With HSE06, we obtain for Y3LuNi4Sb4 (P-43m) (remark: doubtful: it includes the strain energy of another functional's geometry) an energy of mixing ΔE_mix (reference states: YNiSb and LuNiSb, both in space group F-43m) of 1.406 meV/atom.